Calculated properties

Compound, Symmetry, Functional, Formation energy [eV per atom]
MoICl6, "C2/m, No. 12", r²SCAN+U+rVV10, -0.65